compound  space group  system  method  remark  result
Ag5Ba2LaSSe5  Cm  -1% (010) biaxial strain  PET-OMat-S (machine-learned potential)  -  energy relative to the unstrained cell 1.343 meV/atom; mean in-plane stress, positive in tension -0.814 GPa
As3Cu2PY2Zn2  Cm  -1% (001) biaxial strain  DFT-r2SCAN  doubtful: the gap is so narrow that the bands may be crossed or inverted  theoretical band gap 0.0 eV
As2FO4Tl  C2/m  -  SevenNet-0 (machine-learned potential)  doubtful: it relaxed to a cell whose proportions differ from the given one's by over 8%  energy of formation -1.1 eV per atom
O6TiZn2Zr  R3  -  PBE0+SOC  without LO-TO splitting  top optical phonon 774 cm⁻¹
GaGeP  P3m1  -  DFT-HSE06  -  volume 21 Å³ per atom
In2Ga2PSb3  Cm  -  DFT-PBEsol  -  shear modulus (Hill average) 27.68 GPa; Young's modulus (Hill average) 70.49 GPa; Poisson's ratio (Hill average) 0.273; Vickers hardness (empirical estimate) 4.180 GPa; longitudinal speed of sound in a polycrystal 4.030 km/s; transverse speed of sound in a polycrystal 2.251 km/s
Ag2GeLaSn  I4mm  -  DFT-HSE06  -  density of states within about 0.2 eV of the Fermi level 0.195 states/eV per atom
BrCaCl5Pb2  Cm  -  r2SCAN+rVV10  -  mean electron mass 0.64 electron masses
InNiSn  P4_2/mmc  -  DFT-PBEsol  -  lowest optical phonon at the zone centre (negative if imaginary) 35.57 cm⁻¹
AlCuIn4Se8  P-42m  -  DFT-HSE06  -  theoretical band gap 1.3 eV
AuSiSr  P-6m2  -  HSEsol  -  lowest optical phonon at the zone centre (negative if imaginary) 102.6 cm⁻¹
PtV5  Cmmm  -  DFT-HSE06  -  energy of formation -0.3 eV per atom